r2SCAN meta-GGA gives substitutional Y in diamond (C) (defect charge of +1) (remark: rough, as its electronic state depends on the k-points; its structure depends on the supercell's size) an off-center displacement of Y of 0.27 Å.